Calculated properties

Compound; System; Method; Remark; Mean In 3d core-level binding-energy shift over 50 In sites (relative to the In mean in the defect-free film) [eV]; ΔE_B(In 3d) relative to the In average in the defect-free film (minimum of 50 In sites) [eV]; ΔBE(In 3d) relative to the In mean in the defect-free film (max of 50 In sites) [eV]; In 3d XPS BE shift variability between sites where the probed atom is In (1 SD, n = 50) [eV]; In 3d ⟨ΔE_b⟩ over the 12 sites with bonds to 3 O (zero at the mean In binding energy of the film without defects) [eV]; In 3d ⟨ΔE_b⟩ over the 29 sites with bonds to 4 O (zero at the mean In binding energy of the film without defects) [eV]
InGaZnO4 with an amorphous structure; metal with a share of the trapped electrons at an O vacancy (charge 0); LAK ΔSCF on r²SCAN geometries; "not checked against measurements; a learned potential made the glass; some sites may ionize in a larger cell; some sites include a lasting rearrangement of the glass"; -0.35; -0.96; 0.21; 0.27; -0.24; -0.38